DFT results

When HfYB4 (space group Pmmm, no. 47) is calculated with r²SCAN, the density is 7.846 g/cm³, the mean distance to the nearest neighbour is 2.075 Å, the lattice constant a is 3.205 Å, the lattice constant b is 3.652 Å, the lattice constant c is 5.617 Å and the mean distance from the Y site to its 12 nearest neighbours is 2.636 Å. We ran r²SCAN+D3(BJ)-ATM on Hf2SiGeO8 (space group I-4m2, no. 119) and found that its energy of mixing from HfSiO4 and HfGeO4 in the I41/amd structure is 6.543 meV/atom. We ran r²SCAN on Cu5In (space group C2/m, no. 12) and found that its shortest distance from Cu to its first shell of neighbours is 2.545 Å and its longest distance from Cu to its first shell of neighbours is 2.880 Å. When Ga2SeS (space group P3m1, no. 156) (+1.5% axial strain along [1-100] at fixed cross-section) is calculated with r²SCAN+D3(BJ), the energy relative to the unstrained cell is 1.778 meV/atom and the uniaxial stress, positive in tension is 1.634 GPa. We ran r²SCAN on CaMgLaWO6 (space group Cm, no. 8) (remark: without LO-TO splitting) and found that its highest zone-center phonon is 740 cm⁻¹. We ran r²SCAN on Hg2Mg4SeTe5 (space group P3m1, no. 156) (under uniaxial strain of +0.8% in the [11-20] direction) and found that its lattice constant a is 4.552 Å, its lattice constant c is 22.18 Å, its density is 5.039 g/cm³, its mean distance to the nearest neighbour is 2.756 Å, its shortest distance from Te to its first shell of neighbours is 2.785 Å and its longest distance from Te to its first shell of neighbours is 2.845 Å. We ran WC on Li2Be2PAs (space group P4mm, no. 99) and found that its formation energy is -0.55 eV per atom. When BaCaAuAg (space group F-43m, no. 216) is calculated with LDA, the volume is 26.4 Å³ per atom.